{"formula": "one N2 molecule on free-standing graphene with a divacancy whose 4 rim atoms are replaced by O", "xc": "transition-state theory on HSE06-D3(BJ) on r2SCAN+rVV10 geometries", "remark": "not checked against measurements; rough, by a factor of ten or more; no tunnelling", "decadic logarithm of the sheet penetration rate (s⁻¹ per opening, from free gas at 1 bar, 25 °C)": -78.5, "decadic logarithm of the sheet penetration rate (s⁻¹ per opening, from free gas at 1 bar, 400 °C)": -32.3}